crystal & theory & remark & result \\
\hline
single platinum adatom at the B-type step edge, with its triangular microfacet, on gold (111) & transition-state theory on PBEsol with r²SCAN+rVV10's prefactor & the same calculation in r2SCAN+rVV10 missed its lab check on barriers; the adatom is metastable, as it's lower once it enters or rearranges the surface; only a scale, as the barrier is under 3 kT & intralayer hop rate per path on the terrace, 250 °C 9.1e+10 s⁻¹; intralayer hop rate per path on the terrace, 400 °C 1.7e+11 s⁻¹ \\
single Ir adatom at an Al-substituted A-type step of Ir(111), with every second edge atom replaced by Al & transition-state theory on RPBE with r²SCAN+rVV10's prefactor & the same calculation in r2SCAN+rVV10 missed its lab check on barriers; the adatom is metastable, as it's lower once it enters or rearranges the surface; the added element's arrangement is assumed & intralayer hop rate per path on the terrace, 25 °C 1.6e+06 s⁻¹; intralayer hop rate per path on the terrace, 100 °C 2.8e+07 s⁻¹; intralayer hop rate per path on the terrace, 250 °C 7.4e+08 s⁻¹; intralayer hop rate per path on the terrace, 400 °C 4.5e+09 s⁻¹ \\
single adatom of Mg at a step of type A (square microfacet) on Ag(111) & transition-state theory on RPBE with r²SCAN+rVV10's prefactor & the same calculation in r2SCAN+rVV10 missed its lab check on barriers; only a scale, as the barrier is under 3 kT & intralayer hop rate per path on the terrace, 25 °C 5.4e+11 s⁻¹; intralayer hop rate per path on the terrace, 100 °C 7.1e+11 s⁻¹; intralayer hop rate per path on the terrace, 250 °C 9.7e+11 s⁻¹; intralayer hop rate per path on the terrace, 400 °C 1.2e+12 s⁻¹ \\
a single Rh adatom at an A step (with a square microfacet) of Pd(111) & transition-state theory on r²SCAN+rVV10 with PBEsol's prefactor & this method missed its lab check on barriers; the adatom is metastable, as it's lower once it enters or rearranges the surface; the slab's magnetism may be an artefact; only a scale, as the barrier is under 3 kT & intralayer hop rate per path on the terrace, 25 °C 3e+11 s⁻¹; intralayer hop rate per path on the terrace, 100 °C 4.5e+11 s⁻¹; intralayer hop rate per path on the terrace, 250 °C 7.1e+11 s⁻¹; intralayer hop rate per path on the terrace, 400 °C 9.2e+11 s⁻¹ \\